crystal & system & method & remark & result \\
\hline
wurtzite Ga$_{0.75}$Sc$_{0.25}$N alloyed with Al at 8.33% of the cation sites & stress-free, Ga$_{32}$Sc$_{12}$Al$_{4}$N$_{48}$ SQS supercell, one configuration & r²SCAN+rVV10 & - & mean Z*$_{⊥}$(Ga), perpendicular to c 2.68 e; mean Z*$_{∥}$(Ga), parallel to c 2.78 e; mean Z*$_{⊥}$(Al), perpendicular to c 2.68 e; mean Z*$_{∥}$(Al), parallel to c 2.79 e; mean Z*$_{⊥}$(Sc), perpendicular to c 3.01 e; mean Z*$_{∥}$(Sc), parallel to c 3.30 e \\
gaseous MoH(OB(OSiH3)2)(CO)5 & - & ωB97X-D3(BJ) & - & permanent electric dipole moment (μ) 2.26 D \\
anatase-phase TiO$_{2}$ in which hafnium replaces 1 of the titanium atoms in 8 formula units & pseudomorphic (001) layer, biaxial strain ε$_{∥}$ = -2%, P$\bar{4}$2m, indexed on the ideal anatase cell with b ≥ a & PBEsol & the same calculation in PBEsol on the r2SCAN+rVV10 structure missed its lab check; its symmetry isn't settled & electronic contribution to the permittivity along a 6.42; high-frequency dielectric constant along b 6.42; clamped-ion dielectric constant in the c direction 5.78 \\
gas-phase dissociative ionization e⁻ + Sn(CH2Ph)Cl3 → SnCl3 + CH2Ph⁺ + 2 e⁻ & - & PBE0-D3(BJ)//ωB97X-D3(BJ) & not checked against measurements & thermodynamic energy threshold E$_{thr}$ at 0 K 9.57 eV \\
MoO(C$_{2}$H$_{5}$)Cl$_{2}$* + H* → MoOCl$_{2}$* + C$_{2}$H$_{6}$* step on the (110) surface of Mo & - & rev-vdW-DF2 & this method missed its lab check; the saddle is only one stage's, and another may be higher; DFT didn't follow the whole path & activation energy relative to the separately adsorbed reactants 1.38 eV \\
α-cristobalite SiO$_{2}$(101) slab with 4.9 Si-bound CH$_{3}$ per nm² of surface & O atom (in C5H8O2; bonded to C, and to Si of the surface; accepting an H bond from O) of reacted acetylacetone (enol) (turned into C6H11O2 (with CH3 from the slab, on Si)), coverage 0.61 × 10¹⁴ cm⁻² & HSE06 ΔSCF on r²SCAN+rVV10 geometries & not checked against measurements; other products may be lower & O 1s BE shift (ref. C-bonded O in Hacac gas) -0.41 eV \\
gaseous B(CF3)⁻ & doublet, anion of: (trifluoromethyl)boron & ωB97X-D3(BJ) & - & r(B-C) 1.637 Å \\
decomposition of surface-bound CH$_{2}$CH to surface-bound C$_{2}$H$_{2}$ and hydrogen adatom on Ru(10$\bar{1}$1) & - & optB88-vdW//rev-vdW-DF2 & the same calculation in rev-vdW-DF2 missed its lab check & activation barrier relative to the adsorbed reactant 0.11 eV \\
wurtzite AlN with 12.5% Ca and 12.5% Si on the cation sublattice & stress-free, Al$_{36}$Ca$_{6}$Si$_{6}$N$_{48}$ SQS supercell, one configuration & HSE06 & not checked against measurements & cell length a 3.166 Å; c lattice parameter 5.045 Å \\
GaN(10$\bar{1}$0) with adsorbed NH$_{2}$ (one per top Ga) and H (one per top N) & reaction N-H* + GaMe3 → N-GaMe2* + CH4 (first ligand exchange), 0.99 nm² supercell & ωB97M-V//r²SCAN+rVV10 & r2SCAN+rVV10 missed its lab check on barriers; a higher saddle may lie on the way & barrier height referenced to the adsorbed state 1.63 eV; ΔE‡ measured from the infinitely separated reactants 0.47 eV; activation energy of the reverse reaction starting from the adsorbed products 1.98 eV; overall reaction barrier, maximum energy rise from any state to a subsequent state, including product desorption 1.63 eV \\
reaction HCl* + O* → OH* + Cl* on Al/Ni-terminated NiAl(110) & - & harmonic transition-state theory on RPBE//rev-vdW-DF2 & a lower minimum lies just before the saddle & log10 of the forward reaction rate per site in s⁻¹ at unit coverages and 200 °C 10.4; log10 of the forward reaction rate per site in s⁻¹ at unit coverages and 300 °C 10.5; log10 of the forward reaction rate per site in s⁻¹ at unit coverages and 400 °C 10.6 \\
gaseous Sr(OH) & name: hydroxostrontium & r²SCAN-D4//ωB97X-D3(BJ) & not checked against measurements & IE_v 5.09 eV; adiabatic IE 5.01 eV; vertical electron affinity 0.64 eV; EA_adiab 0.65 eV; E(neutral) − E(anion) at the anion's equilibrium geometry 0.68 eV \\